Calculated properties

We ran r²SCAN+DMFT on the frontier bands at 600 K with U = 2.7 eV and J = 0.47 eV on perovskite CaCrO3 (u: 2.7, j: 0.47, bands: r2scan, kelvin: 600) and found that its single-axis instantaneous local moment (frontier-band DMFT) is 1.93 Bohr magnetons.
When lithium nickel oxide (LiNiO2) (C2/m, No. 12) (bands: r2scan, kelvin: 600) is calculated with r²SCAN+DMFT on the frontier bands at 600 K, the single-axis instantaneous local moment (frontier-band DMFT) is 1 Bohr magnetons.